Simulation summary

Ca5Ge3 (I4/mcm), structure optimized with r2SCAN / PBEsol + Boltzmann transport with a constant relaxation time (remark: the same calculation in r2SCAN missed its lab check on Hall coefficients for a constant mean free path; the structure isn't fully relaxed; a component's sign depends on the scattering that is assumed) / low-field ordinary Hall constant at 295 K for a field applied along the a direction (positive if hole-like) -58.3 ×10⁻¹⁰ m³/C / low-field ordinary R_H (295 K, H ∥ c) -126 ×10⁻¹⁰ m³/C / ordinary ⟨R_H⟩ (295 K, B → 0, orientation average) -80.8 ×10⁻¹⁰ m³/C
MAX-phase Mo2GaC, structure optimized with r2SCAN / HSE06 / average Fermi velocity 5.93 ×10⁵ m/s
single silicon adatom on the silicon/tantalum-terminated (110) face of CuAl2-structured Ta2Si, ideal bulk truncation, energetically most favorable termination / r²SCAN (remark: this method missed its lab check on pure metals' adatoms; this ideal face wouldn't be stable in equilibrium) / migration energy barrier in the [001] direction 1.07 eV / activation energy for migration across [001] 1.07 eV
4H-SiC (P63mc), Cl on C's site next to interstitial H, 4H polytype, charge +1, C1 symmetry, local vibrational mode: the highest of 3, mainly a stretch of Si-H / RPBE at r²SCAN's lattice / harmonic wavenumber ν̃ 2224 1/cm